Calculated properties

When an added Ti atom in a-ZrB2 (relaxed from the largest voids, mean over sites) is calculated with r²SCAN (remark: this method missed its lab check; a learned potential made the glass; some hops end in hardly any well; single hops understate the barrier to diffusion), the barrier of the easiest single hop is 2.34 eV and the solution energy at the easiest hop's saddle (against bulk Ti) is 2.33 eV. When an extra Au atom in amorphous Ta39Al14N47 (relaxed from the largest voids, mean over sites) is calculated with PBEsol on r2SCAN geometries (remark: the same calculation in r2SCAN missed its lab check; a learned potential made the glass; single hops understate the barrier to diffusion), the barrier of the easiest single hop is 1.47 eV and the solution energy at the easiest hop's saddle (against bulk Au) is 3.12 eV.